DFT results

1. tetragonal Ca4AsBiO (I4mm, no. 107), N at the O position, 1/5 substitution: GGA-PBEsol substitution energy E_sub 4.50 eV
2. monoclinic Sr-Mg-Y compound SrMg9Y2 (C2/m, no. 12), Pb at the Mg position (site 2 of 3), 1/27 substitution: optPBE-vdW (remark: doubtful: it includes the strain energy of another functional's geometry) substitution energy E_sub -0.62 eV
3. HfTi2N3 (P-1), neutral Ti vacancy (site 2 of 2), 24-atom cell, from the pure elements: HSE06 (remark: doubtful: it includes the strain energy of another functional's geometry) E_form 2.99 eV
4. monoclinic Ag2GeTe3 (Cm, no. 8): LDA near-Fermi-level density of states (DOS, window half-width ≈ 0.4 eV) 0.289 states/eV per atom
5. (11-20) rhombohedral titanium hafnium niobium carbide TiHf2NbC4 surface (R3m, no. 160), thickness t = 8.0 Å: GGA-PBEsol surface formation energy 3.69 J m⁻²
6. tetragonal Ir-Sn compound Ir5Sn7 (I4mm, no. 107), Bi at the Sn position (site 1 of 3), 1/21 substitution: r²SCAN near-Fermi-level density of states (DOS, window half-width ≈ 0.4 eV) 0.325 states/eV per atom
7. (100) tetragonal Ir-Rh compound Ir5Rh4 surface (I4/mmm, no. 139), thickness t = 16.1 Å: HSE06 computed bandgap energy 0.00 eV
8. (100) orthorhombic Y-Ga compound YGa4 surface (Imma, no. 74), thickness t = 6.6 Å: r2SCAN+SOC (remark: doubtful) near-Fermi-level density of states (DOS, window half-width ≈ 0.2 eV) 0.312 states/eV per atom
9. Hf2ReS3Se2Te (Cm): rev-vdW-DF2 enthalpy of formation -0.99 eV atom⁻¹
10. wurtzite BP (P63mc), Br substituting for P, 4.17% Br: HSE06 (remark: doubtful: the cell's symmetry or starting geometry may have kept it from a lower structure) computed largest eigenvalue gap in the neighborhood of the Fermi level 1.042 eV [measured: undoped BP (zinc blende, F-43m): band gap = 2.0 eV]
11. Zr-Ru-In compound ZrRuIn, (010)-oriented slab, film thickness ca. 12 Å, Miller indices {001} in the underlying tetragonal lattice, Ga substitution at the outermost In positions: HSE06 workfunction 3.18 eV
12. WPt2 (Immm), (010) surface, 3.9 Å film: mTASK workfunction 4.99 eV
13. monoclinic zinc vanadium oxide Zn2VO4 (C2/m, no. 12): HSE06 net magnetic moment μ 0.14 μB/atom
14. (10-10) hexagonal Ru-Co compound Ru3Co surface (P63/mmc, no. 194), thickness t = 9.1 Å: PBEsol+DMFT max. long-lived d moment (PM state) 0.553 μB, largest instantaneous d-shell moment m_inst 1.643 μB, quasi-particle mass in units of the bare band mass 1.485
15. monoclinic MnCaGe2O7 (C2, no. 5): HSE06 computed largest eigenvalue gap in the neighborhood of the Fermi level 2.817 eV, computed HOMO-LUMO gap 2.817 eV, largest on-site spin moment 2.733 μB
16. trigonal rubidium thallium sulfide RbTlS (P3m1, no. 156), N at the S position, 1/9 substitution: r²SCAN net spin magnetic moment per cell 1 μB